Computed values

crystal  system  theory  remark  shortest distance from the molecule's Hf to an inhibitor's H [Å]  height of the precursor's Hf above the undisturbed layer's top heavy atom [Å]  net Bader charge of the adsorbed molecule [e]
amorphous HfO2 surface bearing 6.7 OH groups per nm²  tetraisopropoxohafnium adsorbed on a full inhibitor layer of (dimethylamino)trimethylsilane (bound by SiMe3(NMe2) + H* → SiC3H9* + C2H7N; 2.5 per nm²), less one molecule per cell,, 1.19 nm² cell  r²SCAN+rVV10  one patch of a glass that a learned potential made  3.04  -0.2  0.00